According to OFR2, Zn2AlIn2MnS8 (space group C2/m) (remark: doubtful: it includes the strain energy of another functional's geometry) has a ΔE_mix vs. R-3m Zn2In3MnS8 and R-3m Zn2Al3MnS8 of 12.07 meV per atom.